Calculations on an interstitial H atom in chalcopyrite MgGeAs<sub>2</sub> with r2SCAN with HSE06 band edges yield a ZPL energy for electron capture by the 0 charge state of 0.89 eV and a structural relaxation energy after a defect of charge 0 captures an electron of 1.23 eV.
With HSE06, we obtain for Sr on La's site next to a vacancy of La in rhombohedral LaAlO3 (R-3c) (remark: Sr_La–v_La(-2) has rearranged away from the named sites; the host may rearrange around Sr_La–v_La(-2)) a net magnetic moment of the defect with charge -2 of 0 μB.